When Re$_2$S$_2$TeSe (space group P$\bar{4}$m2) (superlattice with a 2 + 2 repeat) is calculated with HSE12, the calculated energy gap is 0.9 eV.
When wurtzite gallium(III) arsenide is calculated with HSEsol, the calculated energy gap is 1.3 eV. Experiment gives GaAs (phase not stated) a band gap of 1.43 eV (E0 gap).
We ran vdW-DF-cx on indium vanadate (InVO$_4$) (space group I4$_1$/a) and found that its calculated energy gap is 1.6 eV.
We ran Hartree-Fock on InSc$_3$Se$_3$S$_3$ (space group R3) (superlattice with a 2 + 2 repeat) and found that its calculated energy gap is 8.2 eV.
When MgFePt2 (space group Pmmm) is calculated with TPSS, the calculated energy gap is 0.0 eV.
When LaNiSnN (space group P4/nmm) is calculated with r2SCAN-L, the calculated energy gap is 0.0 eV.
We ran rev-vdW-DF2 on a two-dimensional structure of SnNi$_2$Te$_2$ (180°-twisted bilayer, Te-on-Sn stacking) and found that its calculated energy gap is 0.0 eV.
When Bi$_2$Hf (space group P4/nmm) is calculated with MS-B86bl, the calculated energy gap is 0.0 eV.